Computed values

Compound; Case; Theory; Remark; Principal ⁶¹Ni hyperfine value (smallest in size) [MHz]; Principal ⁶¹Ni hyperfine value (middle in size) [MHz]; Principal ⁶¹Ni hyperfine value (largest in size) [MHz]; Core-polarization part of the isotropic ⁶¹Ni hyperfine coupling [MHz]
rutile TiO₂; Ni-for-Ti substitution (NiTi), charge +1, spin 1/2, about C1 symmetry, nucleus: Ni with 6 O at 1.85 to 1.89 Å, part of the defect, 1.85 Å from the atom with the most spin; hybrid DFT (HSE06); "transition-metal guests' couplings missed their lab check; this charge is never the stable one; the ground state is unsure"; 14.8; 18.9; 21.0; -2.52